First-principles data

According to TASK, near-interface O vacancy in Al2O3/In0.5Ga0.5As(110) (4.2 Å into the amorphous Al2O3 from interface 2, the lower (110) face of In0.5Ga0.5As against Al2O3, at a site bonded to 3 Al) (remark: one site in one model; a metastable level in HSE06; the same calculation in HSE06 missed its lab check) has a transition level above valence band of In0.5Ga0.5As (+1/0) of 0.16 eV.